amorphous InGaZnO4 (cooled at 3 K/ps), O atom (bonded to 1 In, 1 Ga and 2 Zn at 1.87 to 2.24 Å), defect-free, quenched sample 2 by r2SCAN meta-GGA (remark: such values missed their lab check; a learned potential made the glass) -> quadrupole coupling C_Q of ¹⁷O -2.97 MHz, field-gradient asymmetry η 0.88